compound; symmetry; functional; frequency of the lowest Γ-point optical mode (negative values denote imaginary frequencies) [cm^-1]
HfC (hafnium monocarbide); P6_3mc; PBE; 71.07